Simulation summary

We ran HSE06 on beryllium substituting for gallium adjacent to a vacant arsenic site (Be_Ga–Va_As) in GaAs (charge +1, spin 1/2, about Cs symmetry, nucleus: As with 4 Ga at 2.45 to 2.46 Å, 6.19 Å from the atom with the most spin) (remark: this charge is never the stable one) and found that its ⁷⁵As nuclear quadrupole coupling constant is -3.90 MHz, its EFG asymmetry (Vxx − Vyy)/Vzz is 0.71, its atomic spin population (Voronoi partitioning) is 0.013 electrons, its Ns↑ − Ns↓ in the atom's PAW sphere is 0.001 electrons and its p-projected spin magnetization within the atom's PAW sphere is 0.006 electrons.